{"compound": "thortveitite-type manganese pyrovanadate", "method": "r2SCAN+U (on a learned potential's structures, which DFT didn't relax again where its forces were small, with any size correction from that potential's own relaxations)", "remark": "here with no correction for the supercell's size", "Em (Cu_i, lowest-barrier path) [eV]": 0.281}
{"compound": "orthorhombic barium germanate", "method": "r2SCAN (on a learned potential's structures, which DFT didn't relax again where its forces were small, with any size correction from that potential's own relaxations)", "Em (Cu_i, lowest-barrier path) [eV]": 0.401}
{"compound": "spinel zinc indate", "space_group": "Fd-3m, #227", "system": "ion: Cu, by: interstitial, directions: 1", "method": "r2SCAN (on a learned potential's structures, which DFT didn't relax again where its forces were small, with any size correction from that potential's own relaxations)", "Em (Cu_i, lowest-barrier path) [eV]": 0.311}
{"compound": "LaPtSbO6", "space_group": "P312", "method": "r2SCAN (on a learned potential's structures, which DFT didn't relax again where its forces were small, with any size correction from that potential's own relaxations)", "remark": "here with no correction for the supercell's size", "Em (Cu_i, lowest-barrier path) [eV]": 0.382}
{"compound": "Sr3V5O12", "space_group": "Ia-3d", "method": "r2SCAN+U (on a learned potential's structures, which DFT didn't relax again where its forces were small, with any size correction from that potential's own relaxations)", "Em (Cu_i, lowest-barrier path) [eV]": 0.69}
{"compound": "Ca4Al6O13 (tetracalcium trialuminate)", "space_group": "I-43m, #217", "method": "r2SCAN (on a learned potential's structures, which DFT didn't relax again where its forces were small, with any size correction from that potential's own relaxations)", "Em (Cu_i, lowest-barrier path) [eV]": 1.614}
{"compound": "Y2(CN2)3 (yttrium carbodiimide)", "space_group": "R-3c, #167", "method": "r2SCAN (on a learned potential's structures, which DFT didn't relax again where its forces were small, with any size correction from that potential's own relaxations)", "Em (Cu_i, lowest-barrier path) [eV]": 0.774}
{"compound": "Sr2CoWO6 (strontium cobalt tungstate)", "space_group": "C2/m, #12", "method": "r2SCAN+U (on a learned potential's structures, which DFT didn't relax again where its forces were small, with any size correction from that potential's own relaxations)", "remark": "here with no correction for the supercell's size", "Em (Cu_i, lowest-barrier path) [eV]": 0.572}
{"compound": "In4Sb2O9", "space_group": "Pbam, #55", "system": "ion: Cu, by: interstitial, directions: 1", "method": "r2SCAN (on a learned potential's structures, which DFT didn't relax again where its forces were small, with any size correction from that potential's own relaxations)", "Em (Cu_i, lowest-barrier path) [eV]": 0.57}
{"compound": "Mg2GeO4", "space_group": "Pnma", "system": "ion: Cu, by: interstitial, directions: 1", "method": "r2SCAN (on a learned potential's structures, which DFT didn't relax again where its forces were small, with any size correction from that potential's own relaxations)", "Em (Cu_i, lowest-barrier path) [eV]": 1.078}
{"compound": "CaGa2O4", "space_group": "P21/c", "method": "r2SCAN (on a learned potential's structures, which DFT didn't relax again where its forces were small, with any size correction from that potential's own relaxations)", "remark": "here with no correction for the supercell's size", "Em (Cu_i, lowest-barrier path) [eV]": 1.577}
{"compound": "Sc2(CN2)3 (scandium carbodiimide)", "space_group": "R-3c, #167", "method": "r2SCAN (on a learned potential's structures, which DFT didn't relax again where its forces were small, with any size correction from that potential's own relaxations)", "Em (Cu_i, lowest-barrier path) [eV]": 1.323}
{"compound": "scheelite-type zirconium orthosilicate", "method": "r2SCAN (on a learned potential's structures, which DFT didn't relax again where its forces were small, with any size correction from that potential's own relaxations)", "Em (Cu_i, lowest-barrier path) [eV]": 0.6}
{"compound": "RbPaO3", "space_group": "Pm-3m", "method": "r2SCAN (on a learned potential's structures, which DFT didn't relax again where its forces were small, with any size correction from that potential's own relaxations)", "Em (Cu_i, lowest-barrier path) [eV]": 1.56}
{"compound": "BaVTeO6", "space_group": "P-31c", "method": "r2SCAN+U (on a learned potential's structures, which DFT didn't relax again where its forces were small, with any size correction from that potential's own relaxations)", "Em (Cu_i, lowest-barrier path) [eV]": 0.47}
{"compound": "LiNi3O4", "space_group": "Pm-3m, #221", "system": "ion: Cu, by: interstitial, directions: 1", "method": "r2SCAN+U (on a learned potential's structures, which DFT didn't relax again where its forces were small, with any size correction from that potential's own relaxations)", "remark": "here with no correction for the supercell's size", "Em (Cu_i, lowest-barrier path) [eV]": 2.126}
{"compound": "Pt2In2O7", "space_group": "Fd-3m", "system": "ion: Cu, by: interstitial, directions: 1", "method": "r2SCAN (on a learned potential's structures, which DFT didn't relax again where its forces were small, with any size correction from that potential's own relaxations)", "Em (Cu_i, lowest-barrier path) [eV]": 1.989}